First-principles data

Compound  Space group  Method  Remark  Enthalpy of formation [eV/atom]
BaMg2AuZn  I4mm  PBEsol+D3(BJ)  doubtful: it includes the strain energy of another functional's geometry  -0.3